crystal, space group, system, method, remark, electrical resistivity at 300 K [uOhm cm]
tetragonal TaV, P4/nmm, 2 + 2 superlattice, DFT-r2SCAN, doubtful, 37.8
tetragonal Ca2LaSc, P4mm, -, DFT-r2SCAN, doubtful, 86.7
trigonal SrMgRh2Ge2, P-3m1, -, DFT-PBEsol, -, 20.3
IrPt3, Cmmm, -, DFT-PBEsol, -, 11.7
RhIr2Al3, P4/mmm, -, DFT-PBEsol, -, 5.0
BaSrAgGe, R3m, -, DFT-PBEsol, doubtful, 151.8
Zr2CO, R3m, -, DFT-r2SCAN, doubtful, 40.9
hexagonal ZrHf2B6, P6/mmm, -, DFT-PBEsol, -, 4.8